Simulation summary

Task: estimate the r²SCAN result for L12 Mn3Ir [Pm-3m].
Answer: CIELAB lightness 82, a* 0.00, CIELAB b* 1 and colour coordinate C* (CIELAB) 1

Q: What does r2SCAN+U give for SrLaNiTaO₆ [No. 216]?
A: The net magnetic moment μ is 0.0 μ_B/atom.

Task: estimate the r²SCAN result for Ca₇In₂Ga [No. 15].
Answer: minimum calcium–gallium bond distance d_min 3.13 angstrom and minimum calcium–indium bond distance d_min 3.25 angstrom

Q: What does r²SCAN give for CeZnSn [No. 194]?
A: The G is 45.5 GPa, the E-modulus is 110 GPa, the Poisson's ratio (μ) is 0.21, the crystal density is 7.03 g/cc, the bulk modulus −V(∂P/∂V) is 60.3 GPa and the universal anisotropy index A^U is 0.46.